Ga8Al8As8P7N (P1) by r2SCANh -> magnetic moment 0.00 μB/atom
Sr3Hg2Sn3 (Cmcm) by r²SCAN -> magnetic moment 0.00 μB/atom
AgSbTe (C2/m) by rev-vdW-DF2 -> magnetic moment 0.00 μB/atom
Sc2W3Al2Si2 (Pnma) by r²SCAN -> magnetic moment 0.00 μB/atom
MgCd2Se3 (Imm2) by HSE06 -> magnetic moment 0.00 μB/atom
Y3IrO6 (R-3) by r2SCANh -> magnetic moment 0.00 μB/atom
Gd3Y3Fe23 (R3m) by r²SCAN -> magnetic moment 1.10 μB/atom [observed: Gd3Y3Fe23 (Th6Mn23 type, Fm-3m): saturation moment per atom 0.876 μB (powder, 4.2 K, Faraday magnetometry)]
NaLa2Rh3PdGe3 (P-4m2) by r²SCAN -> magnetic moment 0.00 μB/atom
Sc3As2 (Pnma) by r²SCAN (remark: the magnetic order is undecided) -> magnetic moment 0.17 μB/atom
PbCu2O2 (C2/c) by r²SCAN -> magnetic moment 0.00 μB/atom
Sc2Zr3N4 (P-3m1) by revTPSS (remark: the magnetic order is undecided) -> magnetic moment 0.04 μB/atom
GdAuTe2 (P-421m) by r2SCAN+rVV10 (remark: the magnetic order is undecided) -> magnetic moment 0.00 μB/atom